Calculated properties

Task: estimate the r2SCAN result for tetragonal MgAu3 [I4/mmm, no. 139].
Answer: calculated band-gap energy (incl. SOC) 0.00 eV